Formula  Method  Remark  log10 of the rate constant of the forward reaction in s⁻¹ at 200 °C  log10 of the rate constant of the forward reaction in s⁻¹ at 300 °C  log10 of the rate constant of the forward reaction in s⁻¹ at 400 °C  log10 of the reverse rate constant in s⁻¹ at 300 °C, per site at unit coverages  log10 of the reactive sticking coefficient at 300 °C
dissociation of adsorbed HF into adsorbed F and H on Al-terminated θ-CuAl$_2$(001)  harmonic transition-state theory on r2SCAN+rVV10//rev-vdW-DF2  the same calculation in rev-vdW-DF2 missed its lab check on barriers; the saddle is mainly another motion than the bond's breaking  12.2  12.4  12.5  -1.5  -0.2